{"compound": "monoclinic NbTaS2Se2", "space_group": "C2/m, no. 12", "method": "PBE+D3(BJ)", "N(E) within ~0.2 eV of E_F [states/eV per atom]": 0.514}
{"compound": "MnP-type PdSi (001)", "system": "15.4 Å thick film", "method": "DFT-PBE", "N(E) within ~0.2 eV of E_F [states/eV per atom]": 0.384}